{"formula": "clean Mo(110) vs. a-Si3N4 bearing 4.3 NH2/nm² and 4.3 NH/nm²", "case": "initial uptake of dicarbonyl(methylcyclopentadienyl)(nitrosyl)molybdenum after the inhibitor acetic acid (100 Pa; a layer with a one-molecule gap in each cell wherever it stays), 10 Pa precursor partial pressure", "xc": "transition-state theory on r2SCAN+rVV10 (no better than guessing on published processes)", "remark": "this method missed its lab check on sticking probabilities; first steps on ideal surfaces, not a film's selectivity; one patch of a glass that a learned potential made; the slab has a lower form; this approach missed its lab check on selectivity", "log10[uptake rate on Mo(110) / uptake rate on Si3N4] at 150 °C": 15.5}